| Compound | Symmetry | Case | Functional | Remark | Result |
|---|---|---|---|---|---|
| PtV₃N | No. 221 | H substitutional on N (H_N), site fraction 1/7 | HSE06 | - | D(E) averaged from about 0.4 eV below to about 0.4 eV above EF 0.604 states/eV per atom |
| Mg5Rh6Cu | Immm | - | PET-MAD-S 1.6 (machine-learned potential) | - | bulk modulus B0 129 GPa |
| Tl₄LiF₅ | No. 87 | S substitutional on F (S_F) (2-fold site), site fraction 1/15 | HSE06 | - | calculated widest band gap in the vicinity of the Fermi level 1.770 eV; calculated electronic gap between occupied and empty levels 0.144 eV; cell spin magnetic moment 1 μB; largest atomic spin magnetic moment 0.322 μB |
| KNa3H4S4 | P1 | - | DD-r2SCANH | - | median photon energy of the optical transitions 10.72 eV |
| InTeI | No. 12 | neutral Te on the I site (Te_I), cell size N_atoms = 36 | rev-vdW-DF2 | - | cell spin magnetic moment 1.006 μB; largest atomic spin magnetic moment 0.389 μB |
| WZrMn₂O₈ | No. 65 | - | PBEsol | not the ground state | wavenumber of the lowest-lying optical phonon at the Brillouin zone centre (negative if imaginary) 45.53 1/cm |
| ordered Cd₀.₅Hg₀.₅S | - | film with its surfaces parallel to the (100) planes, parent-cubic {110} orientation, with a thickness of about 10 Å | HSE06 | - | calculated min. direct gap 1.913 eV |
| Sn₃HgSbAs (010) | No. 11 | thickness t = 8.2 Å | HISS | - | D(E) averaged from about 0.2 eV below to about 0.2 eV above EF 0.254 states/eV per atom |
| MoTaS₄ | No. 51 | - | optPBE-vdW | - | calculated electronic band gap 0.00 eV |
| Ta2V2CrRh | Pm | - | PBEsol | - | D(E) averaged from about 0.4 eV below to about 0.4 eV above EF 0.783 states/eV per atom; alloy formation enthalpy from the Cmmm parent compounds V₄CrRh and Ta₄CrRh 31.06 meV atom⁻¹ |
| Co₂ZrAs₂ (100) | No. 129 | thickness t = 5.9 Å | r2SCAN | doubtful | work function 4.39 eV |
| Ga₂InAs₃ | No. 5 | - | HSE06 | - | average volume per atom 24.7 Å³ per atom |
| Cu₈Sb | - | film with its surfaces parallel to the (110) planes, t ≈ 11 Å, outermost Cu atoms replaced with Au | PBEsol | - | average nearest-neighbor distance ⟨dNN⟩ 2.565 Å; distance between the outermost atomic planes 11.15 Å; shortest interatomic distance between a substituted site and the remainder of the film 2.759 Å |
| Al₃CuRh₄ | No. 166 | neutral vacant Al site (Va_Al) (8-fold site), cell size N_atoms = 32 | PBEsol | - | D(E) averaged from about 0.4 eV below to about 0.4 eV above EF 0.503 states/eV per atom |
| MoTiZr₂C₄ | No. 2 | Si substitutional on C (Si_C) (next to 2 Mo, 1 Ti and 3 Zr), site fraction 1/16 | PBEsol | - | D(E) averaged from about 0.4 eV below to about 0.4 eV above EF 0.337 states/eV per atom |
| InZnAsSe | No. 160 | - | r2SCAN-L | - | electron band mass 0.05 m0 |
| cubic Rb3Bi | Fm-3m | (110) surface, 15.8 Å film | r2SCAN+SOC | - | D(E) averaged from about 0.2 eV below to about 0.2 eV above EF 0.468 states/eV per atom |
| PbCdNaKS₄ | No. 5 | - | MS2 | - | median photon energy of the optical transitions 5.404 eV |
| scandium monochloride (ScCl) | No. 166 | - | rVV10 | - | D(E) averaged from about 0.2 eV below to about 0.2 eV above EF 1.833 states/eV per atom; average band velocity magnitude at EF 0.905 10⁵ m/s |
| Ca₃Sr₄ | - | film with its surfaces parallel to the (110) planes, ≈10-Å-thick layer, film plane {110} in the underlying cubic frame, outermost Ca exchanged for Ba | PBEsol | - | work function 2.61 eV |
| Al₃Fe₅ | No. 229 | Ga substitutional on Al (Ga_Al), site fraction 1/12 | PBEsol | - | D(E) averaged from about 0.4 eV below to about 0.4 eV above EF 1.020 states/eV per atom; spin polarization around the Fermi energy -27.79 %; cell spin magnetic moment 17.41 μB; largest atomic spin magnetic moment 2.171 μB |
| Rh₃W (100) | No. 139 | thickness t = 9.5 Å | PBEsol | - | work function 4.97 eV |
| Cd₅MgTe₆ | No. 3 | In substitutional on Cd (In_Cd) (site 3 of 3), site fraction 1/10 | r2SCAN | - | cell parameter a 6.597 Å; length of lattice vector b 6.600 Å; lattice parameter c 10.35 Å; average distance from the dopant site to its 4 nearest neighbors 2.956 Å; per-atom volume change ΔV/V0 1.510 % |
| In₂CuAgSe₂Te₂ | No. 5 | neutral vacant Te site (Va_Te), 32-atom simulation cell, with respect to the elemental phases | PBEsol | - | formation enthalpy 1.84 eV |